Simulation summary

Calculations on monoclinic WHfMo2S5Se3 [Pm, no. 6] with PBE+D3(BJ) yield a Mo–neighbour distance averaged over the 6 closest atoms of 2.478 Å and a Hf–neighbour distance averaged over the 6 closest atoms of 2.528 Å. Calculations on a neutral Te monovacancy (next to 4 Bi and 2 Sb) in a sheet of BiSbSe2Te (20-site supercell) with r2SCAN yield a work function of 4.94 eV.